the aqueous cleavage of the Ga-As bond of Ga(OH)2(H2O)-AsH2 (a cluster model of GaAs) by HF, no further explicit waters, etchant at 1 mol/L, a path on which the metal first binds the new group / ωB97M-V/C-PCM//B3LYP-D4 (remark: this method missed its lab check; the change with temperature is unreliable; the metal has fewer neighbors than in many solids, so may react far more easily than its film; the metal may hold too few waters; ωB97M-V's barriers on metals are below measured ones) / log10 of the Eyring rate per bond in s⁻¹ (80 °C, 1 mol/L of etchant) -2.1
H<sub>3</sub>O⁺-promoted acid hydrolysis of the Si–O bond of the SiF<sub>3</sub>–OB(OH)<sub>2</sub> cluster in water (model of borosilicate glass), 3 further explicit waters, etchant at 1 mol/L, associative path / ωB97M-V/C-PCM//B3LYP-D4 (remark: this method missed its lab check; the change with temperature is unreliable; probably too high, as the hydronium must stay beside the bond) / log10 of the Eyring rate per bond in s⁻¹ (80 °C, 1 mol/L of etchant) -0.7 / log10 of the Eyring rate per bond in s⁻¹ (160 °C, 1 mol/L of etchant) -0.4